DFT results

With HSE06, we obtain for SrCaCr2O8 (No. 119) a computed largest spacing between adjacent energy levels near the Fermi level of 3.929 eV and a computed HOMO-LUMO energy gap ΔEHL of 3.929 eV.